With HISS, we obtain for monoclinic MgPb3Sn2Te6 (C2/m, #12) (under 8 GPa pressure) a calculated minimum vertical band gap of 0.683 eV.